Calculated properties

* 3C-SiC in F-43m, Ni on C's site, neutral: r2SCAN + T-matrix and Boltzmann transport (remark: this method missed its lab check; may not be converged in the phonon mesh; rough, as it's largely extrapolated to long waves) lattice thermal conductivity at 300 K (1e21 defects/cm³) 45.1 W/(m K)